First-principles data

| Compound | Symmetry | Case | Functional | Formation energy with Fermi level at valence band top (charge +1) [eV] | Formation energy with Fermi level at valence band top (charge -1) [eV] |
|---|---|---|---|---|---|
| monoclinic InAl2P3 | Cc | H_i, under the most favorable growth conditions for the defect | r²SCAN with HSE06 band edges | 0.72 | 3.47 |